harmonic transition-state theory on RPBE//rev-vdW-DF2 predicts that the reaction Ir(hfac)(CO)2* → Ir(CO)2* + hfac* on Ir(111) precovered with 5.6 CO per nm² (1.61 nm² cell, hfac: hexafluoroacetylacetonate) (remark: DFT didn't follow the whole path; may be too fast, as any rise to the separated fragments isn't counted; the reactant is unbound in this method, so this means little) has a log10 of the forward rate coefficient in s⁻¹ at 200 °C of 4.9, a log10 of the forward rate coefficient in s⁻¹ at 300 °C of 6.3 and a log10 of the forward rate coefficient in s⁻¹ at 400 °C of 7.3.
harmonic transition-state theory on RPBE//rev-vdW-DF2 predicts that the reaction MoO2(acac)2* → MoO(acac)2* + O* on Mo(110) precovered with 9.1 O per nm² (1.75 nm² cell, acac: acetylacetonate) (remark: the saddle is mainly another motion than the bond's breaking; may be too fast, as any rise to the separated fragments isn't counted) has a log10 of the forward rate coefficient in s⁻¹ at 200 °C of 6.4, a log10 of the forward rate coefficient in s⁻¹ at 300 °C of 7.5, a log10 of the forward rate coefficient in s⁻¹ at 400 °C of 8.4 and a base-10 logarithm of the reaction probability per incident gas molecule at 300 °C, if not blocked by the layer of -3.8.
harmonic transition-state theory on RPBE//rev-vdW-DF2 gives the reaction Rh(EtCp)(CO)2* + O* → Rh(CO)2* + cyclo[C(CH2CH3)(O)CHCHCHCH]* on Rh(111) precovered with 7.6 O per nm² (slab cell with a surface area of 1.57 nm²) (remark: the layer rearranges into a higher form than its reference, and a lower one may exist; the layer has a lower arrangement that the search missed; the barrier may be too high, as the path starts above the reactants' lowest state; the search may have missed a lower arrangement of the layer; the path may rise further; the barrier may be too low, as DFT didn't follow the whole path; a lower path may have been missed; only an estimate, as no saddle converged; may be too fast, as any rise to the separated fragments isn't counted) a base-10 logarithm of the per-site forward rate constant in s⁻¹ at 200 °C and unit coverages of -23.5, a base-10 logarithm of the per-site forward rate constant in s⁻¹ at 300 °C and unit coverages of -17.3 and a base-10 logarithm of the per-site forward rate constant in s⁻¹ at 400 °C and unit coverages of -12.9.
harmonic transition-state theory on RPBE//rev-vdW-DF2 gives the reaction Ru(C2H5)Cp(CO)2* → Ru(CH3CH)Cp(CO)2* + H* on Ru(10-11) (remark: the barrier may be far too high, as the path may not begin at the reactant's lowest pose) a log10 of the forward rate coefficient in s⁻¹ at 200 °C of 8.7, a log10 of the forward rate coefficient in s⁻¹ at 300 °C of 9.5, a log10 of the forward rate coefficient in s⁻¹ at 400 °C of 10.2 and a log10 of the reactive sticking coefficient at 300 °C of -3.7.
harmonic transition-state theory on optB88-vdW//rev-vdW-DF2 predicts that CH3CCH2N(CH3)CH3* dissociation to N(CH3)2* + CH3CCH2* on NiAl(100)-Al (remark: the same calculation in rev-vdW-DF2 missed its lab check on barriers) has a log10 of the forward rate coefficient in s⁻¹ at 200 °C of 9.1, a log10 of the forward rate coefficient in s⁻¹ at 300 °C of 10.2, a log10 of the forward rate coefficient in s⁻¹ at 400 °C of 11.0 and a log10 of the backward rate constant in site⁻¹ s⁻¹ at 300 °C and unit coverages of 1.6.